Computed values

We ran r2SCAN+rVV10 on a T-phase (P42/nmc) Hf0.5Zr0.5O2 (100) film with 7 layers of metal ions and vacuum on both sides (indexed on a 3.6 × 3.6 × 5.2 Å cell, Hf and Zr in alternate planes, bare) (remark: not checked against measurements; it may have no barrier to the lower form; only metastable) and found that its average bond length of 2-fold coordinated surface O is 2.05 Å and its average Bader charge of 2-fold coordinated surface O is -1.25 e.
We ran r2SCAN+rVV10 on a free-standing (100) slab of cubic (Fm-3m) HfO2 with 6 cation layers (with 2 H2O taken up on each face per 25 Å² cell) (remark: not checked against measurements; the film left that phase as it relaxed, and what it became depends on the search; sensitive to the arrangement of H) and found that its mean cation–O bond length for 2-coordinate O on the lower-vacuum-level side is 2.01 Å, its average Bader charge QB of oxygen with 2 neighbouring cations at the face where the vacuum level is lower is -1.26 e, its mean cation–O bond length for 3-coordinate O on the lower-vacuum-level side is 2.12 Å, its average Bader charge QB of oxygen with 3 neighbouring cations at the face where the vacuum level is lower is -1.33 e, its average bond length of 2-fold cation-coordinated OH at the termination with the lower vacuum level is 2.19 Å and its mean net charge per OH from Bader analysis (bound to 2 cations, lower-vacuum-level face) is -0.70 e.